Computed values

reaction Ni(CO)* → Ni* + CO* on Si-terminated NiSi2(111) precovered with 15.6 Ni per nm², slab cell with a surface area of 1.15 nm² by harmonic transition-state theory on r2SCAN+rVV10//rev-vdW-DF2 (remark: the same calculation in rev-vdW-DF2 missed its lab check on clean surfaces' barriers) => log10(k1/s⁻¹), forward step, T = 200 °C 3.4, log10(k1/s⁻¹), forward step, T = 300 °C 4.9, log10(k1/s⁻¹), forward step, T = 400 °C 5.9, base-10 logarithm of the per-site reverse rate constant in s⁻¹ at 300 °C and unit coverages 7.3